| crystal | system | method | IAO partial charge of V [e] | average net charge per Cl ligand from IAO population analysis [e] | average H2O ligand charge (IAO) [e] | average net charge per OH⁻ ligand from IAO population analysis [e] | most positive H atomic charge (IAO) [e] | spin population on V |
|---|---|---|---|---|---|---|---|---|
| aqueous [VCl2(OH)2(H2O)2]⁻ | octahedral, triplet | ωB97M-V/SMD//B3LYP-D4 with no outer waters | 1.30 | -0.72 | 0.12 | -0.55 | 0.428 | 1.99 |